Computed values

Q: What does harmonic transition-state theory on RPBE//rev-vdW-DF2 give for the surface reaction C<sub>2</sub>H<sub>2</sub>(ads) → CHC(ads) + H(ads) on the Mo/N-terminated (001) plane of β-Mo<sub>2</sub>N?
A: The log10 of the forward rate constant in s⁻¹ (200 °C) is 9.9, the log10 of the forward rate constant in s⁻¹ (300 °C) is 10.5, the log10 of the forward rate constant in s⁻¹ (400 °C) is 10.9, the log10 of the backward rate constant in s⁻¹ (300 °C, per site at unit coverages) is 8.5 and the log10 of the reaction probability per collision from the gas (300 °C) is 0.0.

Task: estimate the HSE06-D3(BJ)//r2SCAN+rVV10 result for the etch step (*O)2SiF(OH) + HF(g) → (*O)2SiF2 + H2O(g) (HF replacing OH) on α-quartz SiO2(0001) with 9.7 geminal silanols per nm² (1.44 nm² cell) (remark: r2SCAN+rVV10 missed its lab check on barriers).
Answer: activation barrier (from the adsorbed state) 1.12 eV, transition-state energy (relative to the separated reactants) 0.60 eV and reverse barrier (from the adsorbed products) 0.71 eV

Q: What does HSE06-D3(BJ)//r2SCAN+rVV10 give for the etch step (*Si)SiCl3 + Cl(g) → *Si• + SiCl4(g) (Cl• breaking the last Si-Si back bond; once the site has reacted with 2 Cl2) on Si(100)-(2×1) passivated with one Cl per dimer atom (two per dimer) (1.18 nm² surface cell) (remark: this method missed its lab check on barriers; includes the strain of a crowded layer; its electronic state is in doubt; semilocal DFT tends to lower or remove radicals' barriers)?
A: The reverse barrier (from the adsorbed products) is 4.93 eV.

Task: estimate the optB88-vdW on rev-vdW-DF2 geometries result for an ordered monolayer of the phosphonic acid C11H25O4P (R-PO(OH)2 → RPO3H* + ½ H2, R = 11-hydroxyundecyl) on bare Mo(110) (4.77 molecules per nm², 1 per cell) (remark: not checked against measurements).
Answer: reaction energy per molecule (from the uncoated surface and the gas, negative if favourable) -4.28 eV

Task: estimate the r2SCAN+rVV10 result for the reaction O-[C3H9Si]* + MoO2Cl2 → O-MoOCl2(O[C3H9Si])* at a full inhibitor layer of hexamethyldisilazane (bound by SiMe3(NHSiMe3) + H* → SiC3H9* + SiC3H11N; 2.7 per nm²) on a-Al<sub>2</sub>O<sub>3</sub> slab with 7.2 surface OH per nm² (1.11 nm² supercell) (remark: one patch of a glass that a learned potential made; the slab has a lower form).
Answer: reacting Si-O distance at the transition state (shorter of two) 1.94 Å, reacting Si-O distance at the transition state (longer of two) 2.01 Å and reacting Mo-O distance at the transition state 2.03 Å

Task: estimate the HSE06 result for Sn-site In in α-OSn (P4/nmm) (using elemental reference phases for the atomic chemical potentials) (remark: an unsure finite-size correction; not checked against measurements).
Answer: formation energy with Fermi level in mid gap 0.17 eV, most stable charge with Fermi level in mid gap -1 e and formation energy with Fermi level at valence band top (charge -1) 0.34 eV

Task: estimate the r2SCAN result for a Zn atom (bonded to 4 O; 2.77 Å from the defect) at an O vacancy holding one H (charge +1; as H on metal; the missing O was bonded to 1 Ga and 3 Zn; nearest metals Ga at 1.8 Å, Zn at 2.1 Å, Zn at 2.3 Å, Zn at 2.8 Å and Zn at 2.9 Å) in amorphous InGaZnO4 (cooled at 270 K/ps) (remark: not checked against measurements; a learned potential made the glass; without the cell's charged background, about 0.2 eV higher per unit of positive charge; with the core hole its sign may differ).
Answer: initial-state Zn 1s binding-energy shift (relative to its element's mean in the defect-free film) 0.65 eV and initial-state Zn 1s binding-energy shift (relative to the same atom without the defect) 0.55 eV

Q: What does LC-ωPBE-D3(BJ)/SMD//B3LYP-D4 with no outer waters give for the aqueous equilibrium [Ca(H2O)9]²⁺ + H3SiO4⁻ ⇌ [Ca(H3SiO4)(H2O)6]⁺ + 3 H2O (ligand, in any protonation state: silicate) (remark: the same calculation in ωB97M-V/SMD missed its lab check; the method's mean absolute error on like measurements is 8.8 log units)?
A: The log10 of the binding constant at 25 °C is 11.0.

Q: What does optB88-vdW//rev-vdW-DF2 give for SiHBr adsorbed on Si-terminated ZrSi2(021) (axes c < a < b) (remark: the same calculation in rev-vdW-DF2 missed its lab check)?
A: The formation energy (against SiH4(g), HBr(g) and H2(g)) is -1.66 eV.

Task: estimate the r2SCAN+rVV10 result for one Al atom on a free-standing InSe monolayer missing one Se atom from its upper face (as adsorbed, incident from above).
Answer: Bader charge of Al 0.73 e, Hirshfeld moment of Al 0.07 μB, net spin moment 1 μB and shortest Al-Se distance 2.66 Å

Task: estimate the rev-vdW-DF2 result for an adlayer of dmap on Ni-terminated δ-Ni2Si(100) (axes b < a < c) (1.05 nm² cell, dmap: 1-dimethylamino-2-propoxide) (remark: a forced packing, past saturation).
Answer: work function (4.8 per nm²) 3.71 eV and mean Bader charge per adsorbate (4.8 per nm²) -0.66 e

Q: What does r2SCAN with semicore states give for a Ga atom (bonded to 4 O at 1.79 to 1.90 Å) in amorphous InGaZnO_x (In/Ga/Zn molar ratio 1/2/1) (pristine structure from quench run 4) (remark: such values missed their lab check; a learned potential made the glass)?
A: The quadrupole coupling C_Q of ⁷¹Ga is -18.4 MHz.

Q: What does ωB97M-V//ωB97X-D3(BJ) give for the dissociative attachment process e + MoHF<sub>4</sub> → F⁻ + MoHF<sub>3</sub> in the gas phase (remark: not checked against measurements)?
A: The thermochemical threshold energy at 0 K is 0.45 eV.

Q: What does r2SCAN-D4/SMD//B3LYP-D4 give for the aqueous cleavage of the Si-O bond of Si(OH)2-O in the ring Si(OH)2O(SiH2O)3 (a cluster model of SiO2) by HF2⁻ (3 added explicit waters, c(etchant) = 1 mol/L, along the associative path) (remark: this method missed its lab check)?
A: The Gibbs energy barrier at 25 °C (largest rise from the reactants or any minimum reached first) is 37.3 kJ/mol and the log10 of the Eyring rate per bond in s⁻¹ (25 °C, 1 mol/L of etchant) is 6.3.

Q: What does a collision-limit estimate on PBE0-D3(BJ) give for the gas-phase reaction [GaH2(NMe2)]2 → 2 GaH2(NMe2) (remark: not checked against measurements)?
A: The log10 of an upper bound on the high-pressure rate constant in s⁻¹ (200 °C) is -0.8, the log10 of an upper bound on the high-pressure rate constant in s⁻¹ (300 °C) is 2.7 and the log10 of an upper bound on the high-pressure rate constant in s⁻¹ (400 °C) is 5.1.

Task: estimate the harmonic transition-state theory on optB88-vdW//rev-vdW-DF2 result for the H-transfer step from adsorbed CH<sub>3</sub>C(CH<sub>2</sub>)(CH<sub>3</sub>)NH<sub>2</sub> to the Rh(111) surface, CH<sub>3</sub>C(CH<sub>2</sub>)(CH<sub>3</sub>)NH<sub>2</sub>* → CH<sub>3</sub>C(CH)(CH<sub>3</sub>)NH<sub>2</sub>* + H* (remark: the same calculation in rev-vdW-DF2 missed its lab check on barriers).
Answer: log10 of the forward rate constant in s⁻¹ (200 °C) 9.2, log10 of the forward rate constant in s⁻¹ (300 °C) 9.9, log10 of the forward rate constant in s⁻¹ (400 °C) 10.3 and log10 of the backward rate constant in s⁻¹ (300 °C, per site at unit coverages) 7.6

Task: estimate the CCSD(T)//ωB97X-D3(BJ) result for electron-impact cracking of SnH<sub>2</sub>Br<sub>2</sub> gas to SnH<sub>2</sub>Br⁺ + Br + 2e⁻ (remark: not checked against measurements).
Answer: thermochemical threshold energy at 0 K 11.03 eV

Q: What does ωB97M-V//ωB97X-D3(BJ) give for the gas-phase dissociation SiEtF⁻ → SiEt⁻ + F (remark: not checked against measurements)?
A: The dissociation energy at 0 K is 5.95 eV.

Q: What does r2SCAN-D4//ωB97X-D3(BJ) give for the CCl<sub>2</sub>⁻ + CHCl channel of dissociative attachment to C<sub>2</sub>HCl<sub>3</sub> in the gas phase (parent molecule: trichloroethylene) (remark: not checked against measurements; a ground state's spin is unsure)?
A: The thermochemical threshold energy at 0 K is 3.92 eV.

Task: estimate the B2GP-PLYP-D3(BJ)//ωB97X-D3(BJ) result for the gas-phase electron-impact dissociative ionization e + BCl<sub>2</sub>(PH<sub>3</sub>) → BCl<sub>2</sub>⁺ + PH<sub>3</sub> + 2e (remark: not checked against measurements).
Answer: thermochemical threshold energy at 0 K 8.17 eV

Q: What does r2SCAN+rVV10 give for t-phase HfO<sub>2</sub> (P42/nmc) with 6.25% Sr (cation-site basis) and 3.12% compensating O vacancies (O-site basis) (polar-phase (111) in-plane lattice, ε<sub>∥</sub> = -2%, this phase in its lowest-energy epitaxial orientation, single quasirandom Hf<sub>30</sub>Sr<sub>2</sub>O<sub>62</sub> supercell) (remark: the tetragonal cell is distorted, and is tetragonal only on average)?
A: The density is 10.167 g/cm³ and the effective polar phonon frequency is 263 cm-1.

Task: estimate the rev-vdW-DF2 with spin-orbit coupling result for AbA-BcB-AbA-BcB-stacked 4-layer MoS<sub>2</sub> (stacking listed bottom to top, anions in uppercase, symmetric dual-gate doping, electronic temperature 300 K, fixed atomic positions, step = top minus bottom vacuum potential, both extrapolated to the midplane between the outermost atoms) (remark: the same calculation in r2SCAN+rVV10 missed its lab check).
Answer: electrostatic potential step with 3×10¹³ electrons per cm² -32.4 mV

Q: What does r2SCAN+rVV10//rev-vdW-DF2 give for solid Bi(iPr)3 (molecular crystal, space group Pc, 2 formula units per primitive cell) (remark: the same calculation in rev-vdW-DF2 missed its lab check on differences between like compounds)?
A: The static sublimation energy (no vibrations) is 85.5 kJ/mol and the sublimation enthalpy at 298 K (estimated as the static energy minus 2RT) is 80.6 kJ/mol.

Q: What does HSE06 give for Mg_In defect near the interface between amorphous HfO<sub>2</sub> and the amorphous In<sub>3</sub>GaZn<sub>2</sub>O<sub>8</sub> beneath it (z = 3.2 Å into amorphous In<sub>3</sub>GaZn<sub>2</sub>O<sub>8</sub>, with z = 0 at interface 1) (remark: one site in one model; a metastable level; the glass itself may hold the carrier; this method missed its lab check)?
A: The transition level above valence band of amorphous In3GaZn2O8 (+1/0) is 1.48 eV and the transition level above valence band of amorphous In3GaZn2O8 (0/-1) is 0.71 eV.

Task: estimate the r2SCAN+rVV10 result for anatase TiO2 with 5 Ge for Ti in 8 formula units (one quasi-random cell, stress-free, space group P2) (remark: not checked against measurements).
Answer: share of O in the valence band edge 0.97, share of Ti in the conduction band edge 0.77, share of O in the conduction band edge 0.12 and share of Ge in the conduction band edge 0.11

Task: estimate the ωB97M-V/C-PCM//B3LYP-D4 result for HF + GeHF(SiH<sub>3</sub>)<sub>2</sub> → GeHF<sub>2</sub>(SiH<sub>3</sub>) + SiH<sub>4</sub> (in water) (non-ionized species at 1 mol·L⁻¹ in pure water, solvent not modeled explicitly) (remark: checked against only a few measurements).
Answer: Gibbs energy of reaction at 25 °C -55.7 kJ/mol

Task: estimate the PBE0-D3(BJ)//ωB97X-D3(BJ) result for the gas-phase electron-impact dissociative ionization e + Hf(NCO)<sub>3</sub> → Hf(NCO)<sub>2</sub>⁺ + NCO + 2e (remark: not checked against measurements).
Answer: thermochemical threshold energy at 0 K 12.33 eV

Q: What does scalar-relativistic PBE0 give for an isolated pair of neutral Nb and Cd atoms (lowest electronic state found, classical scattering by the repulsive part of the potential, by centre-of-mass energy) (remark: not checked against measurements)?
A: The momentum-transfer cross section (at 100 eV) is 5.07 Å², the momentum-transfer cross section (at 300 eV) is 3.19 Å², the momentum-transfer cross section (at 1000 eV) is 1.82 Å² and the momentum-transfer cross section (at 3000 eV) is 0.982 Å².

Q: What does transition-state theory on r2SCAN+rVV10 give for a single Au atom adsorbed on clean GaN(10-10) (remark: this method missed its lab check on barriers)?
A: The rate per path of hopping in the second easiest direction (25 °C) is 0.33 s⁻¹, the rate per path of hopping in the second easiest direction (100 °C) is 140 s⁻¹, the rate per path of hopping in the second easiest direction (250 °C) is 140000 s⁻¹ and the rate per path of hopping in the second easiest direction (400 °C) is 6.3e+06 s⁻¹.

Task: estimate the harmonic transition-state theory on r2SCAN+rVV10//rev-vdW-DF2 result for the CCHC(C)CO* fragmentation step giving CCHCC* + CO* on an Ru(10-11) slab (remark: the same calculation in rev-vdW-DF2 missed its lab check on barriers).
Answer: log10 of the forward rate constant in s⁻¹ (200 °C) 8.0, log10 of the forward rate constant in s⁻¹ (300 °C) 9.0, log10 of the forward rate constant in s⁻¹ (400 °C) 9.7 and log10 of the backward rate constant in s⁻¹ (300 °C, per site at unit coverages) 1.4

Task: estimate the ωB97M-V//r2SCAN+rVV10 result for the reaction Zr* + 4 F* + 4 HCl(g) → Zr vacancy + ZrCl4(g) + 4 HF(g) at a top Zr atom (originally bonded to 6 F) on β-ZrF<sub>4</sub> (-111) facet (1.80 nm² surface cell) (remark: r2SCAN+rVV10 missed its lab check on which materials etch).
Answer: overall reaction energy per atom removed 3.62 eV

Task: estimate the r2SCAN+rVV10 result for magnesium-doped ZrO<sub>2</sub>, antipolar orthorhombic phase (Pbca), 3.12% of cation sites doped, 1.56% of oxygen sites vacant as compensation (polar-phase (111) in-plane lattice, ε<sub>∥</sub> = +2%, this phase in its lowest-energy epitaxial orientation, single quasirandom Zr<sub>31</sub>MgO<sub>63</sub> supercell).
Answer: volume per cation site 34.58 Å³ and mean in-plane stress (positive if tensile) 8.0 GPa